Calculated properties

- PbPSe3 (No. 14): PBE average of the 5 shortest interatomic distances from the Pb site 3.189 Å